Simulation summary

| compound | system | functional | remark | zero-point energy correction to the transition-state energy relative to the free gas and the empty glass [eV] |
|---|---|---|---|---|
| hydrogenated amorphous silicon carbonitride (SiCN:H) with 39% H (modelled as Si36N22C28H54) | reaction Si-C + H2 → Si-H + H-C of one molecule with one Si-C bond, at one 1.85 Å bond picked as typical, with the attacked Si bonded to 1 H, 1 N and 2 C, and the leaving C to 1 H and 3 Si at angles of 106°, 110° and 116° to the bond | r2SCAN+rVV10 | the glass is a bond-switching model; other bonds change too | 0.13 |
| amorphous SiO2 | reaction Si-O + HCl → Si-Cl + H-O of one molecule with one Si-O bond, at one 1.62 Å bond picked for a low transition state, with the attacked Si bonded to 4 O, and the leaving O to 2 Si at an angle of 128° to the bond | r2SCAN+rVV10 | a learned potential made the glass; the highest of 2 saddles; rough, as the saddle's unstable mode wasn't resolved; a higher saddle may lie on the way | 0.13 |